With rev-vdW-DF2, we obtain for InGa$_{2}$P$_{3}$ (space group No. 119) (-3.6% uniaxial strain parallel to [100]) an electron effective mass of 0.07 m₀.